Simulation summary

## addition OsO4(g) + HBr(g) → OsO3(OH)Br(g)
ωB97X-D3(BJ) results
activation entropy at 298 K and 1 bar (from separated reactants, singlet path): -128.3 J/(mol K)
zero-point contribution to the activation enthalpy (from separated reactants, singlet path): 0.3 kJ/mol

## gas-phase protolysis Ni(CH2CHCH2)Cp + (CH3)2NNH2 → Ni(CH3N(CH3)NH)Cp + CH3CHCH2
ωB97X-D3(BJ) results
activation entropy at 298 K and 1 bar (from separated reactants, singlet path): -189.4 J/(mol K)
zero-point contribution to the activation enthalpy (from separated reactants, singlet path): -8.2 kJ/mol

## the gas-phase abstraction Rh(acac)(cod) + CH3 → Rh(CH3C(O)CHC(CH2)O)(cod) + CH4, acac: acetylacetonate, cod: 1,5-cyclooctadiene
ωB97X-D3(BJ) results
activation entropy at 298 K and 1 bar (from separated reactants, doublet path): -132.0 J/(mol K)
zero-point contribution to the activation enthalpy (from separated reactants, doublet path): -2.6 kJ/mol

## gas-phase formation of Mo(OH)3Cl2 and HCl from Mo(OH)2Cl3 and H2O by protonolysis
ωB97X-D3(BJ) results
activation entropy at 298 K and 1 bar (from separated reactants, doublet path): -161.1 J/(mol K)
zero-point contribution to the activation enthalpy (from separated reactants, doublet path): -0.5 kJ/mol

## gas-phase silyl group transfer between WOF4 and SiHCl3 producing WO(SiCl3)F3 and HF
ωB97X-D3(BJ) (ωB97X-V for some structures) results
activation entropy at 298 K and 1 bar (from separated reactants, singlet path): -160.3 J/(mol K)
zero-point contribution to the activation enthalpy (from separated reactants, singlet path): -5.6 kJ/mol

## gas-phase ligand exchange Cu(dmap)2 + Zn(C2H5)2 → Cu(C2H5)(dmap) + Zn(C2H5)(dmap), dmap: 1-dimethylamino-2-propoxide
ωB97X-D3(BJ) results
activation entropy at 298 K and 1 bar (from separated reactants, doublet path): -205.0 J/(mol K)
zero-point contribution to the activation enthalpy (from separated reactants, doublet path): 1.3 kJ/mol

## gas-phase protolysis Pt(CH3)(cod)Cl + HCl → Pt(cod)Cl2 + CH4, cod: 1,5-cyclooctadiene
ωB97X-D3(BJ) results
activation entropy at 298 K and 1 bar (from separated reactants, singlet path): -153.8 J/(mol K)
zero-point contribution to the activation enthalpy (from separated reactants, singlet path): 1.4 kJ/mol

## HfI4 + CH3CH(CH3)OH → Hf(CH3CH(CH3)O)I3 + HI (protonolysis, gas phase)
ωB97X-D3(BJ) results
activation entropy at 298 K and 1 bar (from separated reactants, singlet path): -164.2 J/(mol K)
zero-point contribution to the activation enthalpy (from separated reactants, singlet path): -13.9 kJ/mol

## gas-phase abstraction by OH from Co(tmeda)Cl2, giving Co(CH3N(CH3)CH2CHN(CH3)CH3)Cl2 and H2O, tmeda: tetramethylethylenediamine
ωB97X-D3(BJ) results
remark: spin-contaminated
activation entropy at 298 K and 1 bar (from separated reactants, triplet path): -135.2 J/(mol K)
zero-point contribution to the activation enthalpy (from separated reactants, triplet path): -8.2 kJ/mol

## gas-phase protolysis Ru(CH3)Cp(CO)2 + HI → Ru(CH3)I(CO)2 + CpH
ωB97X-D3(BJ) results
activation entropy at 298 K and 1 bar (from separated reactants, singlet path): -146.9 J/(mol K)
zero-point contribution to the activation enthalpy (from separated reactants, singlet path): 1.7 kJ/mol

## metathesis reaction TaH(CH3O)4 + SiH4 → TaH2(CH3O)3 + SiH3OCH3 in the gas phase
ωB97X-D3(BJ) results
activation entropy at 298 K and 1 bar (from separated reactants, singlet path): -159.5 J/(mol K)
zero-point contribution to the activation enthalpy (from separated reactants, singlet path): 12.5 kJ/mol

## bimolecular gas-phase abstraction step F + Ga(C2H5)3 → Ga(CH3CH)(C2H5)2 + HF
ωB97X-D3(BJ) results
activation entropy at 298 K and 1 bar (from separated reactants, doublet path): -122.9 J/(mol K)
zero-point contribution to the activation enthalpy (from separated reactants, doublet path): -8.6 kJ/mol

## oxidative addition reaction Rh(CH2CHCH2)(CO)2 + HBr → RhH(CH2CHCH2)Br(CO)2 in the gas phase
ωB97X-D3(BJ) results
activation entropy at 298 K and 1 bar (from separated reactants, singlet path): -145.7 J/(mol K)
zero-point contribution to the activation enthalpy (from separated reactants, singlet path): 1.9 kJ/mol

## metathesis reaction GaF3 + SiH(CH3)3 → GaHF2 + SiF(CH3)3 in the gas phase
ωB97X-D3(BJ) results
activation entropy at 298 K and 1 bar (from separated reactants, singlet path): -162.5 J/(mol K)
zero-point contribution to the activation enthalpy (from separated reactants, singlet path): 2.9 kJ/mol

## gas-phase reaction of Cu(dmap)2 with atomic hydrogen to give Cu(CH3N(CH3)CH2C(CH3)O)(dmap) and H2, dmap: 1-dimethylamino-2-propoxide
ωB97X-D3(BJ) results
remark: spin-contaminated
activation entropy at 298 K and 1 bar (from separated reactants, singlet path): -96.6 J/(mol K)
zero-point contribution to the activation enthalpy (from separated reactants, singlet path): -2.0 kJ/mol

## gas-phase reaction CoCp2 + C6H5OH → Co(OC6H5)Cp + CpH, second reactant: a molecular model of a phenolic hydroxyl; surface modeled: an oxidised carbon mask, or a resist
ωB97X-D3(BJ) results
activation entropy at 298 K and 1 bar (from separated reactants, quartet path): -153.3 J/(mol K)
zero-point contribution to the activation enthalpy (from separated reactants, quartet path): -11.5 kJ/mol